{"formula": "amorphous InGaZnO4 (a-InGaZnO4)", "case": "In atom (neighbours O at 2.06, 2.09, 2.11, 2.17 and 2.18 Å; nearest metal Ga at 2.91 Å; 2.55 Å from the defect) at interstitial H (charge +1; as a hydroxyl; nearest metals In at 2.6 Å, In at 2.6 Å, In at 2.8 Å, Ga at 3.3 Å and In at 3.3 Å)", "xc": "r²SCAN", "remark": "such values missed their lab check, which had only other elements; a learned potential made the glass", "C_Q (e²qQ/h) of ¹¹⁵In [MHz]": 286, "η_Q": 0.54}